compound & system & functional & remark & core-level C 1s binding energy (from the vacuum level of the adsorbate-free surface, calibrated to one measured line) [eV] \\
\hline
amorphous SiO$_{2}$ surface at a coverage of 4.1 OH per nm² & C atom (in a molecule with no bond to the surface; bonded to H, C and 2 Co) of intact adsorbed dicobalt hexacarbonyl tert-butylacetylene, areal coverage of 0.69 per square nanometer & PBEsol ΔSCF on r²SCAN+rVV10 geometries & its lab check passed, but had no case like this; one small patch, and a learned potential made the glass; the surface is metastable, as it has a lower form & 289.73 \\